Within r²SCAN+rVV10, the point defect $\mathrm{Ni_{Co}}$ in Al$_9$Co$_2$Sr [P6/mmm] (1-in-4 replacement) is found to have a density of electronic states g(E) within roughly 0.4 eV on either side of the Fermi level of 0.197 states/eV per atom. The point defect $\mathrm{Nb_{V}}$ (site 1 of 2) in Ga$_2$RuV$_5$ [P-4m2] (1-in-20 replacement) was studied in r2SCAN, where its ΔE$_{sub}$ equals 0.4 eV. The point defect $\mathrm{Vac_{C}}^{×}$ in AlZr$_5$C$_2$ [P-6m2] (32-atom host supercell) was studied in r2SCAN, where its density of electronic states g(E) within roughly 0.4 eV on either side of the Fermi level equals 0.611 states/eV per atom. Within HSE06, ScSbTe(010) surface [Pnma] (thickness t = 8.1 Å) (remark: doubtful) is found to have a computed energy gap of 0.3 eV. Within r²SCAN+rVV10, Pd$_2$Sr$_3$As$_3$(110) surface [Cmcm] (thickness t = 8.1 Å) (remark: doubtful: it includes the strain energy of another functional's geometry) is found to have an E$_{surf}$ of 1.1 J m⁻². Within HISS, Sc$_2$TeSe(10-10) surface [R-3m] (thickness t = 11.4 Å) is found to have a work function of 3.8 eV. Experimentally, undoped SiO2 (quartz, P3121) has a band gap of 9.0 eV (approximate). The point defect $\mathrm{Na_{Si}}$ in α-quartz SiO$_2$ [P3$_2$21] (1-in-9 replacement) was studied in r²SCAN0 (remark: doubtful), where its computed max. energy gap near E$_F$ equals 3.658 eV. Within r²SCAN+rVV10, the point defect $\mathrm{Vac_{Sb}}^{×}$ (9-fold site) in GaZr$_2$Sb$_3$ [P-4m2] (24-atom host supercell) is found to have a density of electronic states g(E) within roughly 0.4 eV on either side of the Fermi level of 0.438 states/eV per atom.